First-principles data

HSE06 with spin–orbit coupling predicts that conduction electrons in rhombohedral antimony triselenide (space group R$\bar{3}$m, rhombohedral) has a Seebeck coefficient at 300 K (doping 1e+18 per cm³) of -227 μV/K, a Seebeck coefficient at 300 K (doping 1e+19 per cm³) of -94 μV/K and a Seebeck coefficient at 300 K (doping 1e+20 per cm³) of -45 μV/K.
HSE06 with spin–orbit coupling gives holes in tetradymite-type Sb2Te2Se (space group R-3m) a Seebeck coefficient at 300 K (doping 1e+18 per cm³) of 146 μV/K, a Seebeck coefficient at 300 K (doping 1e+19 per cm³) of 90 μV/K and a Seebeck coefficient at 300 K (doping 1e+20 per cm³) of 111 μV/K.
r²SCAN with spin–orbit coupling gives holes in Li2ZnGeS4 (space group Pc) a Seebeck coefficient at 300 K (doping 1e+18 per cm³) of 555 μV/K, a Seebeck coefficient at 300 K (doping 1e+19 per cm³) of 360 μV/K, a Seebeck coefficient at 300 K (doping 1e+20 per cm³) of 192 μV/K and a Seebeck coefficient at 300 K (doping 1e+21 per cm³) of 85 μV/K.
HSE06 with spin–orbit coupling predicts that valence-band holes in pyrite-type palladium diarsenide has a Seebeck coefficient at 300 K (doping 1e+18 per cm³) of 14 μV/K, a Seebeck coefficient at 300 K (doping 1e+19 per cm³) of 15 μV/K, a Seebeck coefficient at 300 K (doping 1e+20 per cm³) of 18 μV/K and a Seebeck coefficient at 300 K (doping 1e+21 per cm³) of 36 μV/K.